Computed values

PBE+D3 gives AuIn [P4/mmm] (remark: doubtful) an average v<sub>F</sub> of 9.580 10⁵ m/s. LDA gives orthorhombic NiCu<sub>3</sub> [#47] an average v<sub>F</sub> of 5.013 10⁵ m/s. PBE gives cubic TaCo [#221] (remark: not the ground state) an average v<sub>F</sub> of 3.047 10⁵ m/s, a near-E<sub>F</sub> spin polarization of 15.04 % and a largest atomic spin magnetic moment of 1.442 μ_B. LDA gives Ni3Si [Pm-3m] an average v<sub>F</sub> of 1.696 10⁵ m/s.